Computed values

Within r²SCAN, BaSrHf2O6 in P4/mmm (+0.5% uniaxial strain along [001]) is found to have a mean transverse strain ε$_{trans}$ of -0.095 %.

W4S3Se5 in Cm (Cm order with 40% unlike pairs) was studied in r²SCAN+rVV10 (remark: doubtful: it includes the strain energy of another functional's geometry), where its configurational energy relative to the ordered Cm structure containing 50% unlike pairs equals 3.250 meV atom⁻¹.